First-principles data

With HSE06 ΔSCF on r2SCAN geometries, we obtain for the C_P–P_In center in zinc-blende InP (charge +1, atom: In with 1 C at 2.36 Å and 3 P at 2.57 to 2.63 Å, 2.4 Å from the defect) (remark: such values missed their lab check, which had only other elements; one k-point can split like atoms by about 0.3 eV) a core-level In 3d binding-energy shift (relative to the perfect crystal) of 0.31 eV.